Computed values

formula & case & method & remark & EA (bulk band edge, mean of both faces) [eV] \\
\hline
a free-standing (001) film of 6 cation layers cut from tetragonal (P42/nmc) HfO2 & indexed on a 3.6 × 3.6 × 5.2 Å cell, at -3% biaxial strain, bare & one-shot HSE06 on r²SCAN+rVV10 orbitals and geometries & not checked against measurements; the k-mesh can miss a band edge & 2.71 \\